First-principles data

cyclo[CH2CH2CH2CH2CH2](ads) on Ir(211)
functional: detailed balance with unit sticking on r2SCAN+rVV10//rev-vdW-DF2
remark: the same calculation in rev-vdW-DF2 missed its lab check on binding energies
common logarithm of the desorption rate coefficient k_des in s⁻¹ at 200 °C: 6.0
common logarithm of the desorption rate coefficient k_des in s⁻¹ at 300 °C: 7.7
common logarithm of the desorption rate coefficient k_des in s⁻¹ at 400 °C: 8.9

α-diarsenic tritelluride, Sb dopant on a Te site (Sb(Te)), at the 4i position with 3 As nearest neighbours, average bond length 2.82 Å, under the growth conditions giving the lowest formation energy, Δμ(Sb) = -0.31 eV, Δμ(Te) = -0.01 eV vs. the elemental references
functional: r2SCAN+rVV10 with HSE06 band edges
remark: not checked against measurements
formation energy (charge +1, Fermi level at VBM): 1.01 eV
formation energy (charge -1, Fermi level at VBM): 1.15 eV
defect formation energy with EF halfway between the VBM and CBM: 0.77 eV

gaseous PMe⁻, doublet, anion of: methylphosphorus
functional: ωB97X-D3(BJ)
Hirshfeld atomic charge of P: -0.73 e
Hirshfeld charge on the CH₃ ligand: -0.27 e
Hirshfeld spin density on P: 0.91
sum of Hirshfeld atomic spin populations over the methyl ligand: 0.10

baddeleyite-type hafnium(IV) oxide, F-H pair (F(O)–H(i)), O site type: 3 × Hf at mean 2.08 Å, spin polarization 0 μB at q = 0 and 1 μB at q = -1
functional: DD-r2SCAN
remark: one charge is never the lowest (negative U)
(0/-) charge transition level above the VBM: 6.17 eV
(0/-) charge transition level below the CBM: 0.41 eV

(2×1) Si(001) with H termination everywhere else, band of the Si-H stretch of SiH2 bonded to two Si (the lower in wavenumber of 2 such; one mode per cell) at the reacting site before the step Cl* + H* → HCl(g) (with both atoms from the first of two neighbouring top atoms that aren't dimerised (SiH-Cl and SiH-H); each site atom also has an outer H), cell area 2.4 nm²
functional: r2SCAN+rVV10
harmonic vibrational frequency: 2165 cm^-1
anharmonic wavenumber ν̃_anh (Morse approximation): 2086 cm^-1
harmonic wavenumber with deuterium substituted for hydrogen: 1553 cm^-1

Si dangling bond back-bonded to two Si and one O near the interface of the HfO2/SiO2/Si(001) stack, 0.6 Å into the Si from interface 1, the upper (001) face of Si against SiO2, total charge 0, reaction: Si• + H2S → Si-SH + H
functional: HSE06
remark: one path at one site in one model; the released atom ends up bonded, not free; more than one step, with one saddle converged; not checked against measurements
activation energy of the forward reaction: 0.27 eV
reverse activation energy: 1.29 eV

Si in place of Hf in the TiN(111)/Hf0.5Zr0.5O2 (orthorhombic)/TiN(111) heterostructure with a surplus of 5.6 O per nm², interface 1, 2.0 Å from the electrode's outermost plane, site with 7 O neighbours, 6.3×10¹³ per cm²
functional: LAK
remark: one site in one model; the defect moves or rebonds away from this site; not checked against measurements
defect formation energy (DFE) at the electrode EF for Si and Hf(hcp) reservoirs: 2.73 eV

pristine Cu(111), ordered monolayer of the carboxylic acid C12H25NO2 (R-COOH → RCOO* + ½ H2, R = 11-aminoundecyl), packing density 4.55 molecules/nm², 1 per supercell
functional: rev-vdW-DF2
no. of gauche bonds in tails: 0 per cell
average number of molecule–surface bonds: 2 per molecule
mean bonding distance between oxygen in the molecule and copper in the surface: 1.99 angstrom

Pd2YGe (space group Pnma), unit cell chosen so that a > b > c
functional: r2SCAN
a-axis length: 7.400 angstrom
b-axis length: 7.065 angstrom
unit-cell parameter c: 5.574 angstrom

Ga(OH)2(H2O)–PH2 + H3O⁺(aq) (Ga–P acid hydrolysis, GaP cluster model), hydrolytic pathway, 1 M etchant, 2 added explicit waters
functional: PBE0-D3(BJ)/SMD//B3LYP-D4
remark: this method missed its lab check; the change with temperature is unreliable; the metal has fewer neighbors than in many solids, so may react far more easily than its film; the metal may hold too few waters; ωB97M-V's barriers on metals are below measured ones
decadic logarithm of the Eyring–Polanyi rate per bond in s⁻¹ at 80 °C with etchant at 1 mol dm⁻³: 4.0
decadic logarithm of the Eyring–Polanyi rate per bond in s⁻¹ at 160 °C with etchant at 1 mol dm⁻³: 5.6

gas-phase reaction AlBr → Al + Br
functional: a collision-limit estimate on CCSD(T)//PBE0-D3(BJ) with Lindemann falloff
remark: not checked against measurements
log10 of the upper limit to the rate constant in s⁻¹ at 300 °C in 100 Pa of N2: -32.2

In-Zn-O in the amorphous phase (In:Zn at. ratio 1:2), O atom (bonded to 1 In and 2 Zn at 1.84 to 2.05 Å), defect-free quenched configuration #1
functional: LAK on r2SCAN geometries
remark: such values missed their lab check; a learned potential made the glass
nuclear quadrupole coupling constant C_Q of ¹⁷O: 4.44 MHz

amorphous InGaZnO_x (In/Ga/Zn molar ratio 2/1/3), O atom (bonded to 3 Zn; 3.35 Å from the defect) at an O vacancy holding one H (charge +1; as H on metal; the missing O was bonded to 1 In, 1 Ga and 2 Zn; nearest metals Ga at 1.8 Å, Zn at 2.0 Å, Zn at 2.4 Å, In at 2.6 Å and Zn at 3.5 Å)
functional: LAK on r2SCAN geometries
remark: such values missed their lab check; a learned potential made the glass
nuclear quadrupole coupling constant C_Q of ¹⁷O: -2.33 MHz

CoCp2 adsorbed on bare Rh(111), associative (non-dissociative) adsorption at 1.01 nm⁻²
functional: rev-vdW-DF2
remark: the clean slab may have lower forms
min. d(C–Rh), adsorbate C to surface Rh: 2.25 angstrom

perovskite-type SrSnO3, epitaxial (110) film, in-plane biaxial strain of +2%, orthorhombic Pnma
functional: r2SCAN+rVV10
remark: not checked against measurements
strain energy with respect to the stress-free structure: 42.8 meV per formula unit
in-plane stress (σxx + σyy)/2 (tensile positive): 5.1 GPa

reduced-density amorphous InGaZnO4 (ρ = 5.53 g cm⁻³), O atom (bonded to 2 In and 1 Ga; 3.03 Å from the defect) at an O vacancy holding two H (charge +2; as one H on metal and a hydroxyl; the missing O was bonded to 2 In, 1 Ga and 1 Zn; nearest metals Ga at 1.7 Å, Zn at 2.0 Å, In at 2.6 Å, In at 2.9 Å and Ga at 3.1 Å)
functional: r2SCAN
remark: not checked against measurements; a learned potential made the glass; without the cell's charged background, about 0.2 eV higher per unit of positive charge; with the core hole its sign may differ
initial-state ΔBE(O 1s) vs. the O mean in the defect-free film: 0.18 eV
O 1s binding energy shift without final-state effects, relative to the same atom in the absence of the defect: 0.28 eV

bare Ta(110), reaction MoOCl4 → MoOCl3* + Cl*, 1.23 nm² cell, gas at 10 Pa
functional: transition-state theory on optB88-vdW//r2SCAN+rVV10
remark: r2SCAN+rVV10 missed its lab check on sticking probabilities; a lower, reacted state exists; an upper limit; no saddle was found
log10 of the probability of reaction per gas-surface collision at 250 °C: 0.0

In-Ga-O in the amorphous phase (In:Ga at. ratio 3:1), In atom (bonded to 6 O; 3.49 Å from the defect) at interstitial H (charge -1; as H on metal; nearest metals In at 1.8 Å, In at 1.9 Å, Ga at 2.8 Å, Ga at 3.2 Å and In at 3.5 Å)
functional: HSE06 on r2SCAN geometries
remark: such values missed their lab check, which had only other elements; a learned potential made the glass; usually not the lowest form at this charge; the sign means little, as η is near 1
nuclear quadrupole interaction constant C_Q(¹¹⁵In): -245 MHz

amorphous InGaZnO_x (In/Ga/Zn molar ratio 2/1/1), H atom (neighbours Zn at 1.61 Å (which has 3 O), In at 2.09 Å (5 O); nearest O at 2.46 and 2.65 Å) at interstitial H (charge -1; as H on metal; nearest metals Zn at 1.6 Å, In at 2.1 Å, Ga at 2.7 Å, Zn at 2.8 Å and In at 3.2 Å)
functional: HSE06 on r2SCAN geometries
remark: such values missed their lab check, which had only other elements; a learned potential made the glass; usually not the lowest form at this charge
²H C_Q: 0.064 MHz
quadrupolar asymmetry: 0.21

titanium disilicide (space group Fddd), O(i) migration, a < b < c, along the fastest direction [100], p(O2) = 1 bar, assuming a dilute solution and no compound formation
functional: r2SCAN+rVV10 + harmonic transition-state theory on rescaled r2SCAN geometries and vibrations
remark: not checked against measurements; reaching this path from the most stable site may cost more; beyond the dilute limit, so only a formal value
log₁₀ of the permeability Φ (atoms m⁻¹ s⁻¹) at 100 °C: 25.7
log₁₀ of the permeability Φ (atoms m⁻¹ s⁻¹) at 400 °C: 22.2
log₁₀ of the permeability Φ (atoms m⁻¹ s⁻¹) at 800 °C: 20.6

H⁺-consuming complexation of aqueous [TaO(OH)3(H2O)2] by CH3O3S⁻ yielding [Ta(CH3O3S)(OH)4(H2O)] and H2O, ligand, in any protonation state: methanesulfonate
functional: r2SCAN-D4/SMD//B3LYP-D4 with 12 explicit outer waters
remark: not checked against measurements, and ωB97M-V/SMD's mean absolute error on binding constants is 1.8 log units
logarithm of the equilibrium constant (log_10 K) at 25 °C: 2.9

tBuOH adsorbed on hydroxylated α-Al2O3(0001), with 15.3 bridging OH per nm², associative (non-dissociative) adsorption at 0.73 nm⁻²
functional: RPBE-D3//r2SCAN+rVV10
remark: not checked against measurements
ΔE_ads (negative means binding): -0.79 eV

amorphous In-Ga-Zn oxide (In:Ga:Zn = 1:2:1), Zn atom (bonded to 5 O; to 4 O without the defect; 3.27 Å from the defect) at an O vacancy (charge +2; the missing O was bonded to 2 Ga and 1 Zn; nearest metals Zn at 2.2 Å, Ga at 2.3 Å, Ga at 2.6 Å, Zn at 3.3 Å and Zn at 3.5 Å)
functional: r2SCAN
remark: such values missed their lab check; a learned potential made the glass
nuclear quadrupole coupling constant C_Q of ⁶⁷Zn: 17.8 MHz
quadrupolar asymmetry: 0.56

gaseous Mo(EtCp)2H, name: bis(ethylcyclopentadienyl)hydridomolybdenum
functional: ωB97M-V//ωB97X-D3(BJ)
energy of the relaxed anion relative to the anion at the neutral geometry: -0.04 eV